Calculated properties

Formula & Symmetry & Case & Method & Remark & Result \\
\hline
Ti$_2$AlN & P6$_3$/mmc & selenium-on-nitrogen substitution, 1/8 substitution & SevenNet-l3i5 (machine-learned potential) & - & substitution energy 3.50 eV \\
Cr3N2 & - & (0001) film, about 7 Å thick, with P for the outermost N & PBEsol & - & density of states N(E) averaged over approximately E$_F$ ± 0.2 eV 1.065 states/eV per atom \\
MgAu$_2$Ga(10$\bar{1}$0) surface & P6$_3$/mmc & 7.6 Å thick film & PBEsol & - & surface energy γ 1.31 J/m² \\
MgYPd$_5$P$_2$ & P4/mmm & nickel-on-palladium substitution (14-fold site), 1/20 substitution & r2SCAN & - & substitution energy 1.03 eV \\
Mg$_3$Y$_3$Au$_2$Ag & P$\bar{6}$2m & - & HSE06 & - & mean atomic volume 23.1 Å^3/atom \\
ZnSb$_2$ & P4$_3$2$_1$2 & cadmium-on-zinc substitution, 1/8 substitution & r2SCAN & - & substitution energy 0.12 eV \\
CaBi$_2$F$_8$ & I4/mmm & - & HSE06 & - & calculated VBM–CBM gap 5.09 eV \\
FeCo5Pd2 & P3m1 & - & MACE-MPA-0 (machine-learned potential) & - & heat of formation 0.07 eV per atom \\
Pd$_5$NiGeSi$_2$ & Amm2 & - & r²SCAN+rVV10 & - & heat of formation -0.59 eV per atom \\
NaAgF$_2$(1 0 0) surface & C2/m & 10.9 Å thick film & r2SCAN & - & surface energy γ 0.26 J/m² \\
Ti$_4$BN$_2$ & Cmcm & neutral titanium vacancy (next to 3 N), 42 atoms per supercell, pure elements as reference & r2SCAN & - & formation energy 4.12 eV \\
CoAuIn$_3$(11$\bar{2}$0) surface & P3m1 & 9.0 Å thick film & optB88-vdW & - & E$_{vac}$ − E$_F$ 4.37 eV \\
Pb$_2$CdS$_2$Se & I4/mmm & - & HSEsol & - & density of states N(E) averaged over approximately E$_F$ ± 0.4 eV 0.032 states/eV per atom \\
Sr$_5$Si$_4$(0 1 0) surface & C2/m & 7.2 Å thick film & HSE06 & doubtful: it includes the strain energy of another functional's geometry & surface energy γ 0.89 J/m² \\
IrRhZn$_4$Si$_2$(11$\bar{2}$0) surface & P$\bar{6}$m2 & 10.1 Å thick film & HISS & doubtful: the cell's symmetry or starting geometry may have kept it from a lower structure & E$_{vac}$ − E$_F$ 4.88 eV \\
FeAuSb$_4$ & P2$_1$/c & - & HSE12 & - & density of states N(E) averaged over approximately E$_F$ ± 0.4 eV 0.335 states/eV per atom \\
HfTiPdCu(1 1 0) surface & P4mm & 6.8 Å thick film & MGGAC & - & density of states N(E) averaged over approximately E$_F$ ± 0.2 eV 0.754 states/eV per atom \\
AuCu$_{14}$Zn & Amm2 & neutral copper vacancy (site 1 of 7), supercell size: 48 atoms & PBEsol & - & density of states N(E) averaged over approximately E$_F$ ± 0.4 eV 0.304 states/eV per atom \\
stannite-type SnHgCu$_2$Te$_4$ & - & point defect Pd$_{\mathrm{Cu}}$, 1 in every 8 substituted & HSE06 & - & calculated HOMO-LUMO gap 0.000 eV \\
SnSi$_3$C$_2$Ge$_2$ & P3m1 & neutral germanium vacancy (site 2 of 2), supercell size: 32 atoms & r2SCAN & - & density of states N(E) averaged over approximately E$_F$ ± 0.4 eV 0.166 states/eV per atom \\
TaNbWMo & Cmm2 & - & r2SCAN & - & density of states N(E) averaged over approximately E$_F$ ± 0.4 eV 0.675 states/eV per atom \\
cubic double perovskite Sr$_2$AlTaO$_6$ & - & lead-on-tantalum substitution, 1/4 substitution & PBEsol & doubtful & total magnetic moment per cell 0.232 μB; max. atomic spin moment m$_s$ 0.020 μB \\
wurtzite-derived BeSiN$_2$ & - & tellurium-on-beryllium substitution, 1/8 substitution & LDA & doubtful: it includes the strain energy of another functional's geometry & substitution energy 10.25 eV \\
Sr$_2$Pd(0 0 1) surface & Pnma & 9.6 Å thick film & r2SCAN & - & calculated VBM–CBM gap 0.00 eV \\